First-principles data

Task: estimate the r2SCAN result for Na2CuSbS3 (P21/c, No. 14).
Answer: centroid of the Na-projected phonon DOS 137 cm^-1, centroid of the Cu-projected phonon DOS 115 cm^-1, centroid of the Sb-projected phonon DOS 127 cm^-1 and centroid of the S-projected phonon DOS 216 cm^-1

Task: estimate the r2SCAN result for Hf3ZrO8 (P-1, No. 2).
Answer: centroid of the Hf-projected phonon DOS 167 cm^-1, centroid of the Zr-projected phonon DOS 241 cm^-1 and centroid of the O-projected phonon DOS 462 cm^-1

Task: estimate the r2SCAN result for Mg3N2 (P63/mmc).
Answer: centroid of the Mg-projected phonon DOS 324 cm^-1 and centroid of the N-projected phonon DOS 471 cm^-1

Task: estimate the r²SCAN+U result for Zn2GaV3O8 (R-3, No. 148).
Answer: centroid of the Zn-projected phonon DOS 187 cm^-1, centroid of the Ga-projected phonon DOS 233 cm^-1, centroid of the V-projected phonon DOS 300 cm^-1 and centroid of the O-projected phonon DOS 471 cm^-1

Q: What does r2SCAN give for Nb21S8 (I4/m)?
A: The centroid of the Nb-projected phonon DOS is 171 cm^-1 and the centroid of the S-projected phonon DOS is 315 cm^-1.

Q: What does r2SCAN give for Rb2Hf3OF12 (R-3m, No. 166)?
A: The centroid of the Rb-projected phonon DOS is 85 cm^-1, the centroid of the Hf-projected phonon DOS is 173 cm^-1, the centroid of the O-projected phonon DOS is 523 cm^-1 and the centroid of the F-projected phonon DOS is 314 cm^-1.

Q: What does r2SCAN give for Ba3Cu2O5 (Immm)?
A: The centroid of the Ba-projected phonon DOS is 110 cm^-1, the centroid of the Cu-projected phonon DOS is 201 cm^-1 and the centroid of the O-projected phonon DOS is 315 cm^-1.

Task: estimate the r2SCAN result for KGa(SeO4)2 (C2/m).
Answer: centroid of the K-projected phonon DOS 108 cm^-1, centroid of the Ga-projected phonon DOS 223 cm^-1, centroid of the Se-projected phonon DOS 343 cm^-1 and centroid of the O-projected phonon DOS 458 cm^-1